DFT results

[PBEsol on r2SCAN geometries] additional tungsten atom in the amorphous HfO2 matrix, in charge state +5, mean value across supercells (remark: not checked against measurements; a learned potential made the glass; a saddle is unconfirmed; a lower path may be missing): barrier to diffuse 10 Å from its lowest-energy site = 6.24 eV
[HSE] wurtzite AlN with Be on 4.17% of the cation sites and Ti on 4.17% of the cation sites, stress-free, one quasi-random Al44Be2Ti2N48 cell (remark: the same calculation in r2SCAN+rVV10 missed its lab check): piezoelectric coupling coefficient k_t^2 = 7.2 %
[RPBE on r2SCAN geometries] cubic niobium (space group Im-3m), Li solute (remark: the same calculation in r2SCAN missed its lab check on differences between solutes): equilibrium vacancy-mechanism diffusion activation energy Q, measured from its lowest-energy site = 3.00 eV
[DD-PBE0 on HSE06 geometries] zinc-blende gallium phosphide, tin atom occupying a phosphorus lattice site (SnP), charge 0, spin 1/2, about C1 symmetry, nucleus: P with 4 Ga at 2.35 to 2.37 Å, 3.84 Å from the atom with the most spin: site spin magnetisation (Voronoi-cell integration) = 0.042 electrons